Computed values

NbPd2 (Immm, orthorhombic), point defect W_Nb, 20% W by DFT-r2SCAN => N(E) within ~0.4 eV of EF 0.584 states/eV per atom
V15W (Cmmm, orthorhombic), neutral point defect Va_V (site 1 of 7), 32-atom cell by DFT-r2SCAN => N(E) within ~0.4 eV of EF 1.494 states/eV per atom
Ba6PtAs2 (P-1, triclinic) by DFT-HSE06 => N(E) within ~0.4 eV of EF 0.530 states/eV per atom
Hf2Ti2Se7Te, neutral point defect Va_Ti (next to 5 Se and 1 Te) in a sheet, 36-atom cell by DFT-HSE06 => N(E) within ~0.4 eV of EF 0.021 states/eV per atom
IrRh5Pt4 (P4/mmm) by optB88-vdW => N(E) within ~0.4 eV of EF 1.583 states/eV per atom
TaNb4Ge3 (C2/c), neutral Nb-on-Ge antisite (next to 8 Nb and 2 Ta), 32-atom cell by DFT-PBEsol => N(E) within ~0.4 eV of EF 0.603 states/eV per atom
Mg3Zn8Ga (Cm), neutral Zn vacancy (site 5 of 6), 36-atom cell by DFT (LDA) => N(E) within ~0.4 eV of EF 0.283 states/eV per atom
TiMo3S2Se6 (Cm, monoclinic) by DFT (LDA) => N(E) within ~0.4 eV of EF 0.349 states/eV per atom
PtAu7 (Fm-3m, cubic), neutral point defect Va_Pt, 32-atom cell by r2SCAN+SOC => N(E) within ~0.4 eV of EF 0.312 states/eV per atom
MAX-phase Nb2GaC, point defect Sc_Nb, 1 in 16 by EV93 => N(E) within ~0.4 eV of EF 0.384 states/eV per atom
Mg2Ga (P31c, trigonal), point defect Ge_Ga (9-fold site), 1 in 18 by DFT-r2SCAN (remark: doubtful: the cells may differ in a second way, such as a distortion that only some of them made, so their differences needn't come from the stated change) => N(E) within ~0.4 eV of EF 0.300 states/eV per atom
Ba2YbReO6 (Fm-3m, cubic) by DFT-PBEsol => N(E) within ~0.4 eV of EF 0.843 states/eV per atom
Sr3Sn4Sb (I4/mcm, tetragonal) by SCAN+rVV10 => N(E) within ~0.4 eV of EF 0.470 states/eV per atom
CoIrCu4In6 (C2/m) by DFT-HSE06 => N(E) within ~0.4 eV of EF 0.259 states/eV per atom
PtSeTe (C2/m, monoclinic), vanadium at the Pt position (next to 6 Se), 1 in 12 by r2SCAN+D3(BJ)-ATM => N(E) within ~0.4 eV of EF 0.294 states/eV per atom, spin polarisation in the vicinity of the Fermi level 17.17 %, total spin magnetic moment of the cell 2.239 μ_B, maximum local spin moment 2.055 μ_B
Ba2In3Ga4Sn (P-4m2, tetragonal), neutral point defect Va_Ga (site 3 of 3), 30-atom cell by SG4 => N(E) within ~0.4 eV of EF 0.372 states/eV per atom